crystal  symmetry  system  theory  remark  result
Hf₃CO₂  I4/mmm  on the lattice of Hf3CN2  PBEsol  -  ρλ along the c-axis 6.550 10⁻¹⁶ Ω m²
AgZnGaAl₂  I4mm  on the lattice of MgZnGaAl2  PBEsol  -  ρλ along the c-axis 17.30 10⁻¹⁶ Ω m²
Ti2RhAl3  P3m1  -  PBEsol  doubtful  ρλ along the c-axis 95.48 10⁻¹⁶ Ω m²
PtAlSi  P4/nmm  on the lattice of PtGaSi  r²SCAN  -  ρλ along the c-axis 16.67 10⁻¹⁶ Ω m²
MgTi₂Pd₃  P4/mmm  -  r²SCAN  -  ρλ along the c-axis 8.713 10⁻¹⁶ Ω m²
BaPtZnGa2  I-4m2  -  PBEsol  -  ρλ along the c-axis 22.09 10⁻¹⁶ Ω m²
Ru₃LiSi₂  P4/mmm  on the lattice of Ru3ZnSi2  PBEsol  -  ρλ along the c-axis 15.29 10⁻¹⁶ Ω m²
Sc₂RhZn₃  R-3m  -  r²SCAN  -  ρλ along the c-axis 11.08 10⁻¹⁶ Ω m²
Zr₂N  P4₂/mnm  on the lattice of Ti2N  r²SCAN  -  ρλ along the c-axis 6.410 10⁻¹⁶ Ω m²
AlGeS₂  R-3m  on the lattice of AlSnS2  PBEsol  -  ρλ along the c-axis 34.56 10⁻¹⁶ Ω m²
Zr2Zn  P63/mmc  -  PBEsol  -  ρλ along the c-axis 10.20 10⁻¹⁶ Ω m²
Ti3Mo2Ni  P4/mmm  on the lattice of Ti3Mo2Al  r²SCAN  -  ρλ along the c-axis 13.72 10⁻¹⁶ Ω m²
Hf5In  P4/mmm  -  r²SCAN  -  ρλ along the c-axis 44.50 10⁻¹⁶ Ω m²
MgZr4Zn  P4/mmm  -  r²SCAN  -  ρλ along the c-axis 24.27 10⁻¹⁶ Ω m²
Sc₃S₂  R-3m  -1.2% uniaxial strain along [0001]  r²SCAN  -  ρλ along the c-axis 20.73 10⁻¹⁶ Ω m²; strain energy 1.061 meV atom⁻¹; σ_uniaxial (tensile > 0) -1.459 GPa
Li₂Cu  P4/mmm  on the lattice of Ag2Cu  PBEsol  -  ρλ along the c-axis 13.39 10⁻¹⁶ Ω m²